Computed values

Within PBEsol ΔSCF on HSE06 geometries, a C atom (bonded to 4 Si at 1.94 to 1.96 Å; 1.2 Å from the defect's centre; 0.6 Å into the 4H-SiC from the interface at the C face (000-1) of 4H-SiC) at an O vacancy (charge 0; 0.6 Å into the amorphous SiO2 from the interface at the C face (000-1) of 4H-SiC) in a stack of nitrided SiO₂ on the 4H-SiC{0001} faces (remark: atoms' shifts narrowly missed their lab check; one small model of the interface; a lower structure may be missing) is found to have a core-level C 1s binding-energy shift (relative to the mean line inside the 4H-SiC without the defect) of 0.97 eV, an initial-state part of the C 1s shift (relative to the mean line inside the 4H-SiC without the defect) of 0.94 eV and a final-state (screening) part of the C 1s shift (relative to the mean line inside the 4H-SiC without the defect) of 0.03 eV.
A C atom (in C9H24HfN3; bonded to 3 H and N; C-N 1.46 Å; one of 2 alike) of the adsorbed product of the step N-H* + Hf(NEtMe)4 → N-Hf(NEtMe)3* + HNEtMe on β-Si₃N₄(0001) surface with 6.0 NH₂ and 6.0 NH groups per nm² (coverage 0.67 per nm²) was studied in r²SCAN ΔSCF on r²SCAN+rVV10 geometries (remark: not checked against measurements; the product may have lower forms), where its core-level C 1s binding-energy shift (relative to C bonded to 3 H and N in gaseous Hf(NEtMe)4, a mean over 4 such atoms) equals -1.63 eV, its initial-state part of the C 1s shift (relative to C bonded to 3 H and N in gaseous Hf(NEtMe)4, a mean over 4 such atoms) equals -0.88 eV and its final-state (screening) part of the C 1s shift (relative to C bonded to 3 H and N in gaseous Hf(NEtMe)4, a mean over 4 such atoms) equals -0.75 eV.
Within r²SCAN ΔSCF on r²SCAN+rVV10 geometries, a C atom (bonded to 3 H and C; 5.3 Å above the adsorbate-free surface's top heavy atom; one of 3 alike) of intact adsorbed Zr(NEtMe)4 on a-Al₂O₃ functionalized with OH at 7.2 groups/nm² (coverage 0.45 per nm²) (remark: not checked against measurements; one small patch, and a learned potential made the glass; the surface is metastable, as it has a lower form; at best metastable, as a reacted form is lower; a bond of the surface opens) is found to have a core-level C 1s binding-energy shift (relative to C bonded to 3 H and C in gaseous Zr(NEtMe)4) of 0.10 eV, an initial-state part of the C 1s shift (relative to C bonded to 3 H and C in gaseous Zr(NEtMe)4) of 0.66 eV and a final-state (screening) part of the C 1s shift (relative to C bonded to 3 H and C in gaseous Zr(NEtMe)4) of -0.56 eV.
A vanadium substitutional on silicon next to a boron substitutional on silicon in 4H-silicon carbide [P6₃mc] (4H polytype, charge 0, on the Si site with 4 C at 1.89 to 1.90 Å and the Si site with 4 C at 1.88 to 1.89 Å, atom: C with 1 B at 1.82 Å, 1 V at 1.90 Å and 2 Si at 1.90 Å, 1.8 Å from the defect) was studied in HSE06 ΔSCF on r²SCAN geometries (remark: such values missed their lab check), where its core-level C 1s binding-energy shift (relative to the same site in the perfect crystal) equals -0.09 eV and its core-level C 1s binding-energy shift (relative to the mean over C's sites in the perfect crystal) equals -0.11 eV.
A C atom (bonded to H and 2 C) of intact adsorbed hexafluoroacetylacetone (enol) on aminated m-HfO₂(001) with 3.8 bridging NH₂/nm² and 3.8 bridging OH/nm² (coverage 0.95 per nm²) was studied in PBEsol ΔSCF on r²SCAN+rVV10 geometries (remark: not checked against measurements; the surface is metastable, as it has a lower form; at best metastable, as a reacted form is lower; a bond of the surface opens), where its core-level C 1s binding-energy shift (relative to C bonded to H and 2 C in gaseous Hhfac) equals -2.76 eV.
Within r²SCAN ΔSCF on r²SCAN+rVV10 geometries, a C atom (in C6H15O6Si; bonded to H, 2 O and C) of the adsorbed product of the step O-Si(OEt)3* + O3 → O-Si(OEt)2(OCHMe-OOOH)* (earlier: Si(OEt)4 binds at O-H and loses OEt as EtOH) on low-cristobalite SiO₂ (101) facet terminated by single silanols at 4.9/nm² (coverage 0.61 per nm²) (remark: not checked against measurements; the product may have lower forms) is found to have a core-level C 1s binding-energy shift (relative to C bonded to 2 H, O and C in gaseous Si(OEt)4) of 2.13 eV, an initial-state part of the C 1s shift (relative to C bonded to 2 H, O and C in gaseous Si(OEt)4) of 2.82 eV and a final-state (screening) part of the C 1s shift (relative to C bonded to 2 H, O and C in gaseous Si(OEt)4) of -0.69 eV.
A C atom (in C5H12CuNO; bonded to 3 H and C) of the adsorbed product of the step Si-H* + Cu(dmap)2 → Si-Cu(dmap)* + Hdmap (dmap = 1-dimethylamino-2-propoxo) on H–Si(100)(2×1) with one Si–H bond per dimer atom (coverage 0.85 per nm²) was studied in HSE06 ΔSCF on r²SCAN+rVV10 geometries (remark: not checked against measurements; the product may have lower forms), where its core-level C 1s binding-energy shift (relative to C bonded to 4 H in gaseous CH4) equals -1.70 eV.
A C atom (bonded to 2 H and C, and to 3 Cu of the surface) of intact adsorbed C2H5 on bare Cu(111) (coverage 1.14 per nm²) was studied in r²SCAN ΔSCF on r²SCAN+rVV10 geometries (remark: not checked against measurements), where its core-level C 1s binding-energy shift (relative to C bonded to 4 H in gaseous CH4, after adding the adsorbate-free surface's work function) equals -2.32 eV, its initial-state part of the C 1s shift (relative to C bonded to 4 H in gaseous CH4, after adding the adsorbate-free surface's work function) equals 2.03 eV and its final-state (screening) part of the C 1s shift (relative to C bonded to 4 H in gaseous CH4, after adding the adsorbate-free surface's work function) equals -4.35 eV.
Within PBEsol ΔSCF on r²SCAN+rVV10 geometries, a C atom (in C13H17HfO; bonded to H, 2 C and Hf; one of 8 alike) of reacted Hf(MeCp)2Me(OMe) (split into C13H17HfO (on O) and CH3 (on Ru)) on Ru(0001)-p(2×2)-O (θ = 1/4, hcp sites) (coverage 0.57 per nm²) (remark: not checked against measurements; other products may be lower; a charge-transfer final state, so the main line may lie higher) is found to have a core-level C 1s binding-energy shift (relative to C bonded to H, 2 C and Hf in gaseous Hf(MeCp)2Me(OMe), a mean over 8 such atoms, after adding the adsorbate-free surface's work function) of 0.00 eV.
A C atom (in C10H31N5Ta; bonded to 3 H and N; one of 10 alike) of reacted Ta(NMe2)5 (turned into C10H31N5Ta (with H from the slab, on O)) on hydroxylated anatase TiO2(001), with 4.7 terminal OH per nm² (coverage 0.78 per nm²) was studied in r²SCAN ΔSCF on r²SCAN+rVV10 geometries (remark: not checked against measurements; the real surface's full reconstruction is left out; other products may be lower), where its core-level C 1s binding-energy shift (relative to C bonded to 3 H and N in gaseous Ta(NMe2)5) equals -0.01 eV, its initial-state part of the C 1s shift (relative to C bonded to 3 H and N in gaseous Ta(NMe2)5) equals 0.80 eV and its final-state (screening) part of the C 1s shift (relative to C bonded to 3 H and N in gaseous Ta(NMe2)5) equals -0.81 eV.